First-principles data

formula & space group & functional & remark & maximum zone-center phonon frequency (no LO-TO splitting) [cm^-1] \\
\hline
V4MoPt5 & P4/mmm, No. 123 & PBEsol & without LO-TO splitting & 311 \\
TiCoAl & Cmcm, No. 63 & PBEsol & without LO-TO splitting & 370 \\